- NiGaSnSiO6 (R3, no. 146): PET-OMat-S (machine-learned potential) V/N 10.3 Å³ per atom
- Nb5Fe4Si4 (I4/m, no. 87), neutral Nb-on-Si antisite, 26-atom simulation cell: r2SCAN meta-GGA N(E) within ~0.4 eV of EF 0.706 states/eV per atom
- WTi2VO8 (Cmmm, no. 65): r²SCAN+D3(BJ) (remark: not the ground state) V/N 10.6 Å³ per atom
- Sc3SeS2 (Immm, no. 71): HSE06 hybrid DFT (remark: doubtful: it includes the strain energy of another functional's geometry) formation enthalpy -1.93 eV atom⁻¹
- Mg2HfO4 (C2/m), (100) surface, 5.3 Å film: r²SCAN+rVV10 VBM depth below vacuum 6.39 eV
- Ag2Zn3Ga2 (C2/m), (001) surface, 13.0 Å film: r2SCAN meta-GGA work function Φ 4.52 eV
- Pt5NiGe3 (Cm, no. 8), neutral Pt-on-Ge antisite (next to 1 Ni and 8 Pt), 27-atom simulation cell: r²SCAN+SOC N(E) within ~0.4 eV of EF 0.445 states/eV per atom
- Zr2NbVO8F2 (Cm, no. 8): GGA-PBEsol V/N 14.0 Å³ per atom